Computed values

Compound, System, Theory, Remark, Result
interstitial H in amorphous In-Ga-Zn oxide (In:Ga:Zn = 10:1:1), mean over sites, HSE06 (relaxed in HSE06), a learned potential made the glass; not checked against measurements, "Em,min for one proton hop to another O, q = +1 0.70 eV"
"missing oxygen atom in amorphous In-Ga-Zn oxide with In, Ga and Zn in the atomic ratio 1:2:1", "O site with 1 In + 2 Ga neighbours, averaged over 6 sites", hybrid DFT (HSE06), a learned potential made the glass; not checked against measurements, "minimum activation energy for a single vacancy jump, charge state +2 0.65 eV"
hydrogen interstitial defect in amorphous In-Ga-Zn oxide of metal composition In:Ga:Zn = 1:3:6, averaged over sites, DD-PBE0, a learned potential made the glass; not checked against measurements; only 16 of 32 sites gave a value; a larger cell would probably lower r2SCAN's barrier at some sites, "min. single-hop energy barrier for hydroxyl formation from H bound to metal, charge state -1 1.31 eV"
O vacancy holding two H in amorphous In-Ga oxide (In:Ga = 2:1), averaged over sites, hybrid DFT (HSE06), a learned potential made the glass; not checked against measurements; only 4 of 8 sites gave a value; in r2SCAN it would probably ionise first at some sites, minimum activation barrier for one-step conversion of two M–H bonds to one M–H bond and one O–H bond at charge 0 1.31 eV
H interstitial in amorphous In-Ga-O (In:Ga = 1:1), mean over 5 sites with 3 In around the hydroxyl's O, hybrid DFT (HSE06), a learned potential made the glass; not checked against measurements, "Em,min for one proton hop to another O, q = +1 0.77 eV"
single H substituting for one O in amorphous In–Zn oxide of composition In:Zn = 1:5, averaged over sites, HISS, a learned potential made the glass; not checked against measurements; in r2SCAN it would probably ionise first at some sites, "min. single-hop energy barrier for hydroxyl formation from H bound to metal, charge state +1 1.59 eV"
vacant O site in amorphous In–Zn oxide (In:Zn = 1:1), averaged over sites, DD-PBE0, a learned potential made the glass; not checked against measurements, "minimum activation energy for a single vacancy jump, charge state +2 0.58 eV"
H interstitial in amorphous In-Zn-O (In:Zn = 5:1), averaged over sites, DFT (r2SCAN), a learned potential made the glass; not checked against measurements, "Em,min for one proton hop to another O, q = +1 0.65 eV"
"missing oxygen atom in amorphous In-Ga-Zn oxide with In, Ga and Zn in the atomic ratio 2:1:1", mean across 3 O positions with 1 In/2 Ga/1 Zn coordination, hybrid DFT (HSE06), a learned potential made the glass; not checked against measurements, "minimum activation energy for a single vacancy jump, charge state +2 0.76 eV"
O-vacancy defect in low-density a-InGaZnO4 (4.75 g cm⁻³), "avg. of 3 O sites, NN = 3 In", hybrid DFT (HSE06), a learned potential made the glass; not checked against measurements, "minimum activation energy for a single vacancy jump, charge state +2 0.42 eV"
vacant O site in amorphous Ga–Zn oxide (Ga:Zn = 2:1), "O site with 2 Ga + 1 Zn neighbours, averaged over 15 sites", hybrid DFT (HSE06), a learned potential made the glass; not checked against measurements, "minimum activation energy for a single vacancy jump, charge state +2 0.90 eV"
interstitial H in amorphous In-Ga-Zn oxide (In:Ga:Zn = 5:1:6), mean over sites, HISS, a learned potential made the glass; not checked against measurements, "Em,min for one proton hop to another O, q = +1 0.69 eV"
V_O+2H complex in a-InGaZnO (In:Ga:Zn = 1:3:2), averaged over sites, HISS, a learned potential made the glass; not checked against measurements, "lowest single-jump barrier, M–H → M′–H, charge 0 0.82 eV; minimum single-hop activation energy for 2 M–H → H2 (q = 0) 1.62 eV; minimum activation barrier for one-step conversion of two M–H bonds to one M–H bond and one O–H bond at charge 0 1.71 eV"
hydrogen interstitial defect in amorphous In-Ga-Zn oxide of metal composition In:Ga:Zn = 4:2:3, "arithmetic mean of 5 sites, each with 2 In and 1 Zn adjacent to the hydroxyl group's O atom", hybrid DFT (HSE06), a learned potential made the glass; not checked against measurements, "Em,min for one proton hop to another O, q = +1 0.71 eV"
vacant O site in amorphous Ga–Zn oxide (Ga:Zn = 1:5), "avg. of 10 O sites, NN = 4 Zn", hybrid DFT (HSE06), a learned potential made the glass; not checked against measurements, "minimum activation energy for a single vacancy jump, charge state +2 0.82 eV"
H_O (one H on an O site) in amorphous In-Ga-Zn oxide with In:Ga:Zn = 2:1:3, averaged over sites, DFT (r2SCAN), a learned potential made the glass; not checked against measurements; in r2SCAN it would probably ionise first at some sites, "lowest single-jump barrier, M–H → M′–H, charge +1 1.69 eV; min. single-hop energy barrier for hydroxyl formation from H bound to metal, charge state +1 1.22 eV"
H interstitial in amorphous Ga-Zn-O (Ga:Zn = 1:1), averaged over 3 sites surrounded by 1 Ga, hybrid DFT (HSE06), a learned potential made the glass; not checked against measurements; in r2SCAN it would probably ionise first at some sites, "lowest single-jump barrier, M–H → M′–H, charge -1 1.13 eV"
H at an interstitial site in a-In2O3, averaged over sites, HISS, a learned potential made the glass; not checked against measurements; in r2SCAN it would probably ionise first at some sites; a larger cell would probably lower r2SCAN's barrier at some sites, "lowest single-jump barrier, M–H → M′–H, charge -1 0.83 eV"
hydrogen interstitial defect in amorphous In-Ga-Zn oxide of metal composition In:Ga:Zn = 2:2:1, mean over 4 sites with 1 In + 1 Ga + 1 Zn around the hydroxyl's O, hybrid DFT (HSE06), a learned potential made the glass; not checked against measurements, "Em,min for one proton hop to another O, q = +1 0.61 eV"
oxygen vacancy in amorphous Ga2O3, averaged over sites, HISS, a learned potential made the glass; not checked against measurements, "minimum activation energy for a single vacancy jump, charge state +2 0.62 eV"
(H2)_i in amorphous In–Ga–Zn–O (In:Ga:Zn = 2:1:2), mean over sites beside voids, HISS, a learned potential made the glass; not checked against measurements, "minimum activation energy for one-step splitting of H2 into one metal-bonded H and one OH group at charge 0 0.52 eV; barrier height of the easiest single hop of H2 to a new site, charge state 0 0.75 eV"
single H substituting for one O in amorphous In–Zn oxide of composition In:Zn = 1:3, averaged over sites, DD-PBE0, a learned potential made the glass; not checked against measurements; only 10 of 21 sites gave a value; in r2SCAN it would probably ionise first at some sites, "lowest single-jump barrier, M–H → M′–H, charge +1 1.40 eV"
O vacancy holding two H in amorphous Ga-Zn oxide (Ga:Zn = 5:1), averaged over sites, HSE06 (relaxed in HSE06), a learned potential made the glass; not checked against measurements, "lowest single-jump barrier, M–H → M′–H, charge 0 0.90 eV; minimum activation barrier for one-step conversion of two M–H bonds to one M–H bond and one O–H bond at charge 0 1.47 eV; minimum single-hop activation energy for 2 M–H → H2 (q = 0) 1.48 eV"
interstitial H in amorphous Ga-Zn oxide (Ga:Zn = 1:2), mean over 7 sites with 1 Ga + 1 Zn around the hydroxyl's O, hybrid DFT (HSE06), a learned potential made the glass; not checked against measurements, "Em,min for one proton hop to another O, q = +1 0.68 eV"
interstitial molecular H2 in amorphous indium zinc oxide (In:Zn = 1:2), mean over sites beside voids, HSE06 (relaxed in HSE06), a learned potential made the glass; not checked against measurements, "minimum activation energy for one-step splitting of H2 into one metal-bonded H and one OH group at charge 0 0.40 eV; barrier height of the easiest single hop of H2 to a new site, charge state 0 1.12 eV"
interstitial H in amorphous In-Ga-Zn oxide (In:Ga:Zn = 4:1:1), mean over sites, HISS, a learned potential made the glass; not checked against measurements; only 5 of 28 sites gave a value; in r2SCAN it would probably ionise first at most sites; a larger cell would probably lower r2SCAN's barrier at most sites, "min. single-hop energy barrier for hydroxyl formation from H bound to metal, charge state -1 1.38 eV"
interstitial H in amorphous In-Ga-Zn oxide (In:Ga:Zn = 1:1:2), mean over sites, HSE06 (relaxed in HSE06), a learned potential made the glass; not checked against measurements; in r2SCAN it would probably ionise first at some sites, "lowest single-jump barrier, M–H → M′–H, charge -1 0.80 eV"
H_O (one H on an O site) in amorphous In-Ga-Zn oxide with In:Ga:Zn = 2:3:1, mean over 3 sites with 1 In + 2 Ga + 1 Zn around the site, hybrid DFT (HSE06), a learned potential made the glass; not checked against measurements; in r2SCAN it would probably ionise first at some sites, "min. single-hop energy barrier for hydroxyl formation from H bound to metal, charge state +1 1.77 eV; lowest single-jump barrier, M–H → M′–H, charge +1 0.90 eV"
hydrogen interstitial defect in amorphous In-Ga-Zn oxide of metal composition In:Ga:Zn = 3:2:1, "average, 4 sites, each with 1 In + 1 Ga around it", hybrid DFT (HSE06), a learned potential made the glass; not checked against measurements; in r2SCAN it would probably ionise first at some sites, "lowest single-jump barrier, M–H → M′–H, charge -1 0.89 eV"
V_O+2H complex in a-InGaZnO (In:Ga:Zn = 1:4:1), averaged over sites, DD-PBE0, a learned potential made the glass; not checked against measurements, "lowest single-jump barrier, M–H → M′–H, charge 0 0.92 eV; minimum activation barrier for one-step conversion of two M–H bonds to one M–H bond and one O–H bond at charge 0 1.17 eV; minimum single-hop activation energy for 2 M–H → H2 (q = 0) 1.54 eV"
interstitial molecular H2 in amorphous indium zinc oxide (In:Zn = 2:1), mean over sites beside voids, HSE06 (relaxed in HSE06), a learned potential made the glass; not checked against measurements; only 4 of 8 sites gave a value, "lowest single-hop barrier (charge 0, from one H on metal and a hydroxyl to H2) 0.71 eV; minimum activation energy for one-step splitting of H2 into one metal-bonded H and one OH group at charge 0 0.53 eV; barrier height of the easiest single hop of H2 to a new site, charge state 0 0.87 eV"
hydrogen interstitial defect in amorphous In-Ga-Zn oxide of metal composition In:Ga:Zn = 3:1:1, averaged over sites, HSE06 (relaxed in HSE06), a learned potential made the glass; not checked against measurements, "Em,min for one proton hop to another O, q = +1 0.62 eV"